Within RPBE//r²SCAN+rVV10, the reaction Ru(dmbd)(CO)3 → Ru(dmbd)(CO)2* + CO* (dissociative adsorption; dmbd = 2,3-dimethylbutadiene) on bare Ta(110) (1.23 nm² cell) (remark: not checked against measurements) is found to have a ΔE_rxn from the separated reactants to the product, at the most favourable site found of -4.81 eV. Within rev-vdW-DF2, the reaction Rh(cyclo[CH2CH2CHCHCH2CHCHCH])(Cp)* → Rh(Cp)* + cyclo[CH2CH2CHCHCH2CHCHCH]* on Rh(100) (remark: this method puts whole depositions too far uphill; an adsorbate's ring lies on the surface, and has nearly left its metal) is found to have a surface reaction energy ΔE, each adsorbate in its own cell of -0.51 eV. Within rev-vdW-DF2, the reaction CH3CHCH3* → CH3CCH3* + H* on Al-terminated NiAl(100) (remark: not checked against measurements) is found to have a surface reaction energy ΔE, each adsorbate in its own cell of 0.01 eV. The etch step (*Ge)(*GeF)GeF2 + Cl(g) → (*Ge)GeClF2 + *GeF• (Cl• breaking the Ge-Ge chain bond; once the site has reacted with 1 F2) on Ge(110) with one F on each top Ge atom (lateral cell area of 1.36 nm²) was studied in HSE06-D3(BJ)//r²SCAN+rVV10 (remark: not checked against measurements; without the halogen atom's spin-orbit coupling), where its reaction energy relative to the separated reactants equals -1.80 eV. Within rev-vdW-DF2, breakdown of CHCHCCHCHC already adsorbed on platinum (111) into CHCCHCHC* and CH* (remark: not checked against measurements) is found to have a surface reaction energy ΔE, each adsorbate in its own cell of -0.25 eV. Within rev-vdW-DF2, the reaction Ru(chd)(CO)3* + O* → Ru(chd)(CO)2* + CO2* on Ru(10-15) (chd: 1,3-cyclohexadiene) (remark: this method puts whole depositions too far uphill) is found to have a surface reaction energy ΔE, each adsorbate in its own cell of -0.41 eV. The etch step (*Ge)(*GeCl)(*Si)SiCl → (*Ge)(*Si)SiCl2 + *Ge (Cl moving from its neighbour; once the site has reacted with 1 Cl2) on clean, dimer-reconstructed Si0.5Ge0.5(100) with buckled dimers in a p(2×2) cell (periodic slab with a lateral area of 1.22 nm²) was studied in r²SCAN+rVV10 (remark: not checked against measurements; one random arrangement of the alloy), where its reaction energy equals 1.17 eV. SiCl3(ads) → SiCl2(ads) + Cl(ads) over Si-precovered (14.4 per nm²) Ru/Si-terminated RuSi(110) of the CsCl type (simulation cell of 0.97 nm² in the surface plane) was studied in RPBE//rev-vdW-DF2 (remark: not checked against measurements; the surface itself rearranges), where its surface reaction energy ΔE, each adsorbate in its own cell equals 0.11 eV. The reaction Cl* + H* → HCl(g) (recombinative desorption) at two bonded surface atoms (Ga-Cl and P-H) on (110) face of GaP, otherwise bare (periodic cell with a 1.25 nm² cross section) was studied in RPBE//r²SCAN+rVV10 (remark: not checked against measurements), where its reaction energy ΔE with the products at infinite separation equals 0.97 eV, its reaction energy to the adsorbed products, before desorption equals 1.04 eV and its gaseous product desorption energy equals -0.06 eV. Within rev-vdW-DF2, the reaction Mo((CH3)3CN)Cl2* → Mo((CH3)3CN)Cl* + Cl* on Mo(110) (remark: this method puts whole depositions too far uphill; a bond is so stretched that an adsorbate may be little more than its pieces) is found to have a surface reaction energy ΔE, each adsorbate in its own cell of -0.75 eV. WO(C2H5)F3* + H* -> WOF3* + C2H6* on W (110) was studied in RPBE//rev-vdW-DF2 (remark: this method puts whole depositions too far uphill), where its surface reaction energy ΔE, each adsorbate in its own cell equals -0.77 eV. the step HF* → F* + H* on the Si-terminated Mo3Si(110) surface with a F precoverage of 17.7 nm⁻² (simulation cell of 1.35 nm² in the surface plane) was studied in RPBE//rev-vdW-DF2 (remark: not checked against measurements; the surface itself rearranges; the layer rearranges into a higher form than its reference, and a lower one may exist), where its surface reaction energy ΔE, each adsorbate in its own cell equals 0.71 eV. Within r²SCAN+rVV10//rev-vdW-DF2, AlCl3I* → AlCl2I* + Cl*, Al/Cu-terminated η2-CuAl(001), axes b < c < a (remark: this method puts whole depositions too far uphill) is found to have a surface reaction energy ΔE, each adsorbate in its own cell of -0.21 eV. The reaction Si-O + NH3 → Si-NH2 + H-O of one molecule with one Si-O bond in amorphous CaMgSi2O6 (mean over 3 typical bonds) was studied in PBE0-D3(BJ) on r²SCAN+rVV10 geometries (remark: the same calculation in r2SCAN+rVV10 missed its lab check on reaction energies; a learned potential made the glass; the search is unsure in glasses with a metal; at some sites it includes a lasting rearrangement of the glass), where its energy of reaction from the separated gas molecule and glass, negative when energetically favored equals 1.08 eV. Within RPBE//rev-vdW-DF2, HCO* dissociation to CO* + H* at the (100) surface of iridium (remark: not checked against measurements) is found to have a surface reaction energy ΔE, each adsorbate in its own cell of -1.19 eV. the reaction Ti(N(CH3)2)3(Cp)* + H* → Ti(N(CH3)2)2(Cp)* + HN(CH3)2* on Si-terminated TiSi(210) (axes b < c < a) was studied in RPBE//rev-vdW-DF2 (remark: this method puts whole depositions too far uphill), where its surface reaction energy ΔE, each adsorbate in its own cell equals -0.98 eV. COH(ads) → CO(ads) + H(ads) on HfN(100) with mixed Hf/N termination was studied in optB88-vdW//rev-vdW-DF2 (remark: not checked against measurements), where its surface reaction energy ΔE, each adsorbate in its own cell equals -1.60 eV. The reaction Si-H + CH3OH → Si-OCH3 + H2 of one molecule with one Si-H bond in hydrogenated amorphous silicon (a-Si:H) containing 10% hydrogen (H12Si108 supercell) (at a 1.5 Å bond chosen as representative, where the Si under attack has one H neighbor at 1.50 Å and three Si at 2.33, 2.35 and 2.48 Å, and the leaving H is bound to 1 Si) was studied in r²SCAN+rVV10 (remark: this method missed its lab check on reaction energies; a learned potential made the glass; some cells of the glass have a lower form), where its E(reacted glass) + E(gas-phase by-product) − E(pristine glass) − E(gas-phase reactant) equals -0.06 eV. Within r²SCAN+rVV10//rev-vdW-DF2, the reaction Al(CH3CH(CH2)CH3)2F* → Al(CH3CH(CH2)CH3)2* + F* on Al-terminated Ni2Al3(10-11) (remark: this method puts whole depositions too far uphill) is found to have a surface reaction energy ΔE, each adsorbate in its own cell of 0.09 eV. The reaction Ta-N + HCl → Ta-Cl + H-N of one molecule with one Ta-N bond in amorphous Ta3N5 (at one 1.92 Å bond picked for a low transition state, with the attacked Ta bonded to 5 N, and the leaving N to 3 Ta at angles of 104° and 141° to the bond) was studied in PBE0-D3(BJ) on r²SCAN+rVV10 geometries (remark: the same calculation in r2SCAN+rVV10 missed its lab check on reaction energies; a learned potential made the glass; other bonds change too; the search is unsure in glasses with a metal; the molecule falls apart with no barrier; the attacked bond doesn't fully break), where its energy of reaction from the separated gas molecule and glass, negative when energetically favored equals -0.11 eV. Within r²SCAN+rVV10//rev-vdW-DF2, the dissociation of adsorbed MoF6 into adsorbed MoF5 and F on Mo/Si-terminated tetragonal MoSi2(110) (remark: this method puts whole depositions too far uphill) is found to have a surface reaction energy ΔE, each adsorbate in its own cell of -1.55 eV. Within PBE0-D3(BJ) on r²SCAN+rVV10 geometries, the reaction Al-O + H2 → Al-H + H-O of one molecule with one Al-O bond in a-Al2SiO5 (bond selected as typical, Al–O distance 1.74 Å, first shell of 4 O for the attacked Al and 3 Al for the leaving O, Al–O–Al angles involving the bond 100°, 129°) (remark: the same calculation in r2SCAN+rVV10 missed its lab check on reaction energies; a learned potential made the glass; other bonds change too; the search is unsure in glasses with a metal; the attacked bond doesn't fully break) is found to have an energy of reaction from the separated gas molecule and glass, negative when energetically favored of 2.08 eV. the decomposition SiI3OCH(CH3)2* → CH3CH(CH3)O* + SiI3* on Si/Ti-terminated C54-structured TiSi2(131) (axes a < b < c) was studied in rev-vdW-DF2 (remark: not checked against measurements; an adsorbate has partly split), where its surface reaction energy ΔE, each adsorbate in its own cell equals -0.95 eV. the reaction SiHCl3* → SiCl3* + H* on Ni-terminated δ-Ni2Si(100) (axes b < a < c) precovered with 2.9 PF3 per nm² (1.05 nm² cell) was studied in r²SCAN+rVV10//rev-vdW-DF2 (remark: not checked against measurements; the layer rearranges into a higher form than its reference, and a lower one may exist; an adsorbed state may be short-lived; it may split as it lands), where its surface reaction energy ΔE, each adsorbate in its own cell equals -0.60 eV. The reaction O-Sb(OEt)2* + O → O-Sb(OEt)(OCHMe)* + OH (hydrogen abstraction by a radical; following O-H* + Sb(OEt)3 → O-Sb(OEt)2* + EtOH; the grafted Sb is bonded to one O of the surface) on α-cristobalite SiO2(101) with 4.9 single silanols per nm² (1.63 nm² cell) was studied in RPBE//r²SCAN+rVV10 (remark: not checked against measurements), where its E_rxn (separated products vs. separated reactants) equals -0.61 eV. the reaction SiH4* → SiH3* + H* on Si-terminated MnP-type RhSi(011) (axes b < a < c) precovered with 15.2 Si per nm² (1.58 nm² cell) was studied in rev-vdW-DF2 (remark: not checked against measurements), where its surface reaction energy ΔE, each adsorbate in its own cell equals -0.92 eV. Within RPBE//rev-vdW-DF2, SiH4* → SiH3* + H* on CoSi(100) (Co/Si-terminated) with 0.6 nm⁻² of preadsorbed 1,4-diisopropyl-1,4-diazabutadiene (1.56 nm² cell, iPr-dad: 1,4-diisopropyl-1,4-diazabutadiene) (remark: not checked against measurements; an adsorbed state may be short-lived) is found to have a surface reaction energy ΔE, each adsorbate in its own cell of -0.26 eV. Within rev-vdW-DF2//r²SCAN+rVV10, the reaction S (adatom) + Ge (top layer) → S (top layer) + Ge (adatom) (an adatom's exchange into the top layer) on bare Ge(001)-2×1 surface (2.56 nm² slab cell) (remark: not checked against measurements) is found to have a ΔrE of 0.24 eV and a reaction energy for forming the product at the most favorable site found of -0.24 eV. Within rev-vdW-DF2, the reaction SiICH3* → CH3* + SiI* on Si/Ti-terminated Ti5Si3(0001) (remark: not checked against measurements; the program warned about an electronic state) is found to have a surface reaction energy ΔE, each adsorbate in its own cell of -0.31 eV. Within optB88-vdW//rev-vdW-DF2, the dissociation of adsorbed H2 into 2 adsorbed H on Al/Ir-terminated IrAl(110) precovered with N(CH3)2 at 2.9 per nm² (simulation cell of 1.02 nm² in the surface plane) (remark: not checked against measurements) is found to have a surface reaction energy ΔE, each adsorbate in its own cell of -1.24 eV. Within optB88-vdW//rev-vdW-DF2, the reaction Ni(Me-amd)* → Ni* + Me-amd* on Si-terminated NiSi2(111) precovered with 15.6 Ni per nm² (1.15 nm² cell, Me-amd: N,N'-dimethylacetamidinate) (remark: this method puts whole depositions too far uphill) is found to have a surface reaction energy ΔE, each adsorbate in its own cell of 0.19 eV. The etch step ClF3(g) → Cl (on 4 Ni) + 3 F (each on 2 Ni) (ClF3 breaking its Cl-F bond) on clean Ni(100) slab (lateral cell area of 0.96 nm²) was studied in r²SCAN+rVV10 (remark: not checked against measurements), where its reaction energy relative to the separated reactants equals -11.60 eV.